First-principles data

Compound  System  Method  Remark  Vertical level above valence band of 4H-SiC (charge 0 to +1) [eV]  Relaxation energy after the vertical transition (charge 0 to +1) [eV]  Mass-weighted displacement ΔQ between the charge states (+1/0) [amu^½ Å]
interstitial H near the interface of SiO$_{2}$ on the polar faces of 4H-SiC  4.6 Å into the 4H-SiC from interface 1, the Si face, (0001), of 4H-SiC against SiO2, bonded to 1 C + 1 Si at charge +1, bonded to 3 Si at charge -1  hybrid DFT (HSE06)  one site in one model; a metastable level; this method missed its lab check  1.72  0.59  1.8